Simulation summary

Cs5AgCl4 [I4/mmm, No. 139], ε_[001] = +0.8%, uniaxial | r2SCAN+SOC | calculated E_g: 1.68 eV
ZnC2N2S2 [C2/m] | vdW-DF-C09 (remark: doubtful) | directional harmonic mean hole mass ⟨1/m_h*⟩⁻¹: 1.044 m₀
InBSb2 [P-4m2, No. 115] | PET-MAD-S 1.6 (machine-learned potential) | elastic modulus C44: 40.53 GPa | Poisson's ratio from the Hill-averaged bulk and shear moduli: 0.289 | Vickers hardness (empirical model): 4.574 GPa | longitudinal wave velocity of the polycrystalline aggregate: 4.126 km/s | transverse elastic wave velocity in the polycrystal: 2.247 km/s | θ_D^el: 253.4 K
VFeF6 [R-3, No. 148] | r2SCAN meta-GGA (remark: doubtful) | net magnetic moment μ: 0.38 μ_B/atom
TiNb2Sb [Ama2, No. 40] | DFT (PBEsol) | θ_D^el: 315.3 K
ordered Sr1.5Ca0.5NF [R-3m, No. 166] | SevenNet-0 (machine-learned potential) | ΔE_f: -1.91 eV/atom
V2In [I4/mmm, No. 139] | r2SCAN meta-GGA | volume: 15.9 Å^3/atom
Ba2ZrPdO6 [Fm-3m, No. 225] | PET-OMat-S+D3(BJ) (machine-learned potential) | bulk modulus: 151 GPa
Cs2KLa3Te6 [C2/m, No. 12], lattice fixed to that of Cs2KAc3Te6 | HISS | calculated minimum vertical band gap: 2.852 eV
Ga3AlN2P2 [R3m] | r2SCAN meta-GGA | cell parameter a: 3.519 Å | c-axis lattice parameter: 34.84 Å | mass per unit volume: 4.348 g/cm^3 | mean distance to the closest neighbouring atom: 2.049 Å
half-Heusler ZrRhSb, (110) biaxial strain, ε_∥ = +1.5%, ε_⊥ = 0 | SCAN+rVV10 | energy difference ΔE with respect to the unstrained lattice: 9.996 meV per atom | average of the two in-plane principal stresses (tension taken as positive): 5.253 GPa
ordered Cd0.5Mg0.5S0.5Te0.5 [Pmm2, No. 25] | TM | volume: 28.3 Å^3/atom
WNb2Al [P4/mmm] | r2SCAN meta-GGA | mass per unit volume: 9.747 g/cm^3 | mean distance to the closest neighbouring atom: 2.799 Å | cell parameter a: 3.335 Å | c-axis lattice parameter: 6.074 Å | mean distance d_avg of the 14 nearest atoms from the W site: 2.983 Å
h-BN [P63/mmc, No. 194] | DFT-LDA | min. optical phonon freq. at Γ (imag. as negative): 53.13 cm⁻¹
RbCdIrCl6 [P312, No. 149] | TM | ΔE_f: -1.13 eV/atom
MgPt2Ga [P4/mmm, No. 123] | HSE06 hybrid DFT | ΔE_f: -0.92 eV/atom
SrZn2AlGe [I4mm, No. 107] | r2SCAN meta-GGA | electronic density of states near the Fermi level (within about 0.2 eV): 0.228 states/eV per atom | Drude plasma energy ħω_p averaged over directions: 4.620 eV | intraband plasma frequency ω_p (E ∥ ab): 5.191 eV | ħω_p,c: 3.184 eV | ρ × λ (directional average): 20.68 10⁻¹⁶ Ω m² | resistivity–mean free path product in the basal plane: 17.12 10⁻¹⁶ Ω m²
RbLi2Bi [Fm-3m, No. 225] | DFT (PBEsol) | calculated E_g: 0.59 eV
Nb2IrPt5 [I4/mmm, No. 139] | BEEF-vdW | volume: 16.0 Å^3/atom
MgBiO3 [R-3, No. 148] | SevenNet-0 (machine-learned potential) | ΔE_f: -1.64 eV/atom
NbWO4 [P-421m, No. 113] | HSE06 hybrid DFT (remark: doubtful: it includes the strain energy of another functional's geometry) | ΔE_f: -2.20 eV/atom
In2GaP3 [P3m1, No. 156], (0001) biaxial strain, ε_∥ = -2.25%, ε_⊥ = 0 | GFN1-xTB (tight binding) | energy difference ΔE with respect to the unstrained lattice: 13.55 meV per atom | average of the two in-plane principal stresses (tension taken as positive): -4.050 GPa
Nb2NiAl3 [R-3m, No. 166] | r2SCAN+rVV10 | electronic density of states near the Fermi level (within about 0.2 eV): 0.561 states/eV per atom
Sc2C3N6 [R-3c, No. 167] | SevenNet-l3i5 (machine-learned potential) (remark: without LO-TO splitting) | highest Γ-point phonon frequency: 2317 cm⁻¹